Computed values

crystal  system  theory  remark  log10 of the reaction rate per free site in s⁻¹ from the gas at 1 Torr and 100 °C  log10 of the reaction rate per free site in s⁻¹ from the gas at 1 Torr and 200 °C  log10 of the reaction rate per free site in s⁻¹ from the gas at 1 Torr and 300 °C  log10 of the reaction rate per free site in s⁻¹ from the gas at 1 Torr and 400 °C  base-10 logarithm of the rate constant (s⁻¹) at 100 °C, with the adsorbed state as the initial state  base-10 logarithm of the rate constant (s⁻¹) at 200 °C, with the adsorbed state as the initial state
α-cristobalite SiO$_2$(101) with 4.9 Q3 silanols (single Si-OH) per nm²  reaction O-Hf(C5H5)2Me* + H2O → O-Hf(C5H5)2(OH)* + CH4 (co-reactant's ligand exchange; following O-H* + HfCp2Me2 → O-Hf(C5H5)2Me* + CH4; the grafted Hf is bonded to one O of the surface), surface supercell of 1.63 nm²  transition-state theory on rev-vdW-DF2//r2SCAN+rVV10  r2SCAN+rVV10 missed its lab check on barriers; the saddle may be that of another motion  -2.8  -1.8  -1.2  -0.7  0.5  3.2